Simulation summary

BiCl<sub>3</sub> [No. 62] by r²SCAN+rVV10 → frequency of the lowest Γ-point optical mode 24 cm⁻¹, highest phonon frequency at Γ with the non-analytical term correction 315 cm⁻¹
PdPtGa [No. 62] by r²SCAN, from the optical spectrum → Drude plasma energy ħω_p 4.64 eV
Li<sub>3</sub>B<sub>2</sub>H [No. 63] by DFT-PBE → magnetic moment per atom 0.00 μB/atom
TlScTe2 [P63/mmc] by DFT-r2SCAN → D<sub>calc</sub> 6.49 g cm⁻³, E<sub>compound</sub> − E<sub>competing</sub> phases 19 meV/atom, cohesive energy per atom 3.73 eV atom⁻¹
CaB4O7 [Pmn21] by G0W0@r²SCAN → offset of the lowest direct bandgap above the fundamental bandgap in one-shot GW before excitonic corrections 0.38 eV
CaInSe<sub>2</sub> [No. 129] by r²SCAN+rVV10 → smallest principal plasma frequency ħω_p 0.67 eV, total solar absorptance of a smooth, flat surface 55 %, −ε<sub>1</sub>/ε<sub>2</sub> at 633 nm 0.00, reflectance R at λ = 633 nm 12 %
LuCuSe<sub>2</sub> [No. 156] by DFT-HSE06 → calculated lowest direct bandgap 2.43 eV
TmRh3B2 [P6/mmm] by DFT-r2SCAN → mean linear thermal expansion coefficient at 300 K within the full quasi-harmonic approximation (r2SCAN) 10.8 10⁻⁶/K
InGaCl<sub>6</sub> [No. 149] by r²SCAN+rVV10 → magnetic moment per atom 0.00 μB/atom
LiRhGa<sub>2</sub> [No. 225] by DFT-r2SCAN → D<sub>calc</sub> 7.64 g cm⁻³, cohesive energy per atom 3.75 eV atom⁻¹, density of states at the Fermi energy 0.34 per eV per atom
Ba<sub>2</sub>H<sub>2</sub>ICl [No. 99] by DD-r²SCANH with spin-orbit coupling → calculated energy band gap 5.25 eV
Zn2SeCl2 [I-4m2] by r²SCAN+D4, averaged at 300 K → average effective mass of holes 0.75 m0